First-principles data

rhombohedral SnBiSbSe₄ (R3m, no. 160) / WC / density of states N(E) averaged over approximately E_F ± 0.2 eV 0.356 states/eV per atom
tetragonal AuO₂ (I4₁/amd, no. 141) / GGA-PBE / density of states N(E) averaged over approximately E_F ± 0.2 eV 0.373 states/eV per atom
trigonal HfMoS₂Te₂ (P3m1, no. 156), +0.8% biaxial strain in the (0001) plane / LDA / density of states N(E) averaged over approximately E_F ± 0.2 eV 0.400 states/eV per atom
rhombohedral Li₂Sb₂O₃Te₃ (R3, no. 146) / GGA-PBEsol / density of states N(E) averaged over approximately E_F ± 0.2 eV 0.100 states/eV per atom
simple cubic Sb, at 6 GPa / WC / density of states N(E) averaged over approximately E_F ± 0.2 eV 0.456 states/eV per atom / mean Fermi velocity ⟨v_F⟩ 16.27 10⁵ m/s
tetragonal VWN (P4/nmm, no. 129), on the lattice of ZrWN / WC+SOC / density of states N(E) averaged over approximately E_F ± 0.2 eV 0.461 states/eV per atom
trigonal Sn₂Ge₅Si (P3m1, no. 156) / r²SCAN / density of states N(E) averaged over approximately E_F ± 0.2 eV 0.073 states/eV per atom
tetragonal V₄NbC₅ (I4/mmm, no. 139), on the lattice of Ta4NbC5 / GGA-PBE / density of states N(E) averaged over approximately E_F ± 0.2 eV 0.744 states/eV per atom
InPtAgGa (F-43m) / SCAN (remark: doubtful) / density of states N(E) averaged over approximately E_F ± 0.2 eV 0.305 states/eV per atom
monoclinic LiNbSe₃ (C2/m, no. 12) / LAK (remark: doubtful) / density of states N(E) averaged over approximately E_F ± 0.2 eV 0.054 states/eV per atom
TaVC2 (P4/mmm), on the lattice of TaVN2 / r²SCAN / density of states N(E) averaged over approximately E_F ± 0.2 eV 0.465 states/eV per atom / mean Fermi velocity ⟨v_F⟩ 5.594 10⁵ m/s
Cu3Au-type Pt₃Sn / LAK / density of states N(E) averaged over approximately E_F ± 0.2 eV 0.278 states/eV per atom / mean Fermi velocity ⟨v_F⟩ 3.098 10⁵ m/s
rhombohedral Rb₂Ba₃Sr₃ (R3m, no. 160) / PBE+SOC / density of states N(E) averaged over approximately E_F ± 0.2 eV 1.450 states/eV per atom
tetragonal Fe₂Co₃Au₃ (P4mm, no. 99) / GGA-PBEsol / density of states N(E) averaged over approximately E_F ± 0.2 eV 0.779 states/eV per atom / spin polarization ratio near the Fermi energy -58.86 % / maximum atom-resolved spin moment 2.905 μB
orthorhombic MnPdCoPt₅ (Pmm2, no. 25), on the lattice of MnPdCoNi5 / PW91 / density of states N(E) averaged over approximately E_F ± 0.2 eV 1.050 states/eV per atom / spin polarization ratio near the Fermi energy 23.53 % / maximum atom-resolved spin moment 2.795 μB
orthorhombic CoCuSi₂ (Pmc2₁, no. 26) / WC / density of states N(E) averaged over approximately E_F ± 0.2 eV 0.302 states/eV per atom
hexagonal Ni₆BSi₂ (P-62m, no. 189) / r²SCAN / density of states N(E) averaged over approximately E_F ± 0.2 eV 0.405 states/eV per atom
orthorhombic TaWN₂ (Imm2, no. 44), +0.5% biaxial strain in the (001) plane / LDA / density of states N(E) averaged over approximately E_F ± 0.2 eV 0.355 states/eV per atom / mean Fermi velocity ⟨v_F⟩ 5.367 10⁵ m/s
HfZrCN (P2/m), -1.5% uniaxial strain along [001], other dimensions held / optB86b-vdW / density of states N(E) averaged over approximately E_F ± 0.2 eV 0.252 states/eV per atom / E_strain 4.720 meV per atom / uniaxial tensile stress (negative in compression) -7.785 GPa
monoclinic AuAg₇InSn (Pm, no. 6) / vdW-DF-C09 / density of states N(E) averaged over approximately E_F ± 0.2 eV 0.300 states/eV per atom
hexagonal ScFeGe (P-62m, no. 189) / GGA-PBEsol / density of states N(E) averaged over approximately E_F ± 0.2 eV 0.807 states/eV per atom
L12 Pt3Zn (Pm-3m) / RPBE (remark: doubtful) / density of states N(E) averaged over approximately E_F ± 0.2 eV 0.828 states/eV per atom
tetragonal TaRhCu₂ (P4/mmm, no. 123) / r²SCAN / density of states N(E) averaged over approximately E_F ± 0.2 eV 0.932 states/eV per atom / mean Fermi velocity ⟨v_F⟩ 3.190 10⁵ m/s
Pd3AlPb2Br2 (Imm2), at 3 GPa / LDA / density of states N(E) averaged over approximately E_F ± 0.2 eV 0.345 states/eV per atom